Calculations on CdGd3O [R-3m] with DFT (PBEsol) yield a formation energy of -1.37 eV per atom.

Calculations on Ti6In2N [P-3m1] with r2SCAN meta-GGA yield a formation energy of -0.66 eV per atom.

Calculations on Fe3Au5 [P2/m] with r2SCAN meta-GGA (remark: not the ground state) yield a formation energy of 0.16 eV per atom.

With r2SCAN meta-GGA, we obtain for ZnBi2O4 [C2/m] a formation energy of -1.21 eV per atom.

Calculations on Au3Mg4 [I4/mmm] with DFT (PBEsol) yield a formation energy of -0.53 eV per atom.

Calculations on Ta4VFe5 [P4/mmm] with MACE-MPA-0 (machine-learned potential) yield a formation energy of -0.14 eV per atom.

Calculations on Hf2Si3C5 [I-4m2] with DFT (PBEsol) yield a formation energy of -0.11 eV per atom.

Calculations on SrAgTeF [P4/nmm] with r2SCAN meta-GGA yield a formation energy of -2.16 eV per atom.

Calculations on Nb4Mn4Ru4Al3Ga [P-43m] with DFT (PBEsol) yield a formation energy of -0.38 eV per atom.

Calculations on KScSeTe [R3m] with HSE06 hybrid DFT yield a formation energy of -1.63 eV per atom.

With DFT (PBEsol), we obtain for Pt7Sb [Fm-3m] a formation energy of -0.11 eV per atom.

Calculations on C3H5AuFAs [P2_1/m] with PBEsol+D3 (remark: doubtful: it includes the strain energy of another functional's geometry) yield a formation energy of 0.05 eV per atom.

Calculations on Al2B5N4Sb3 [R3m] with rev-vdW-DF2 yield a formation energy of 0.11 eV per atom.

With SevenNet-0 (machine-learned potential), we obtain for HgCu4S5 [I-4] a formation energy of -0.15 eV per atom.

Calculations on PdAu5Ni4 [Cmmm] with r2SCAN+rVV10 yield a formation energy of 0.08 eV per atom.

With TM, we obtain for SrAgAs [P-6m2] a formation energy of -0.73 eV per atom.

With optB88-vdW, we obtain for Sr2TeSeS2 [Pm] (remark: doubtful: it includes the strain energy of another functional's geometry) a formation energy of -1.55 eV per atom.

With DFT (PBEsol), we obtain for MgMn4SeTe4 [R3m] a formation energy of -0.10 eV per atom.

With HSE06+D3(BJ), we obtain for C16H8S3 [P2_12_12_1] (remark: doubtful: it includes the strain energy of another functional's geometry) a formation energy of 0.05 eV per atom.

Calculations on SnSTe [Pm] (Pm order with 63% unlike pairs) with r2SCAN+rVV10 yield a formation energy of -0.32 eV per atom.

Calculations on Hg2Ge2SeS [P2_1/m] with DFT (PBEsol) yield a formation energy of -0.12 eV per atom.

Calculations on Na2ZnSnTe4 [I-4] with HSE06 hybrid DFT yield a formation energy of -0.64 eV per atom.

With DFT (PBEsol), we obtain for ZnAl2Se2S2 [P-4] a formation energy of -0.90 eV per atom.

With DFT (PBEsol), we obtain for Cs3RbF4 [Im-3m] a formation energy of -2.58 eV per atom.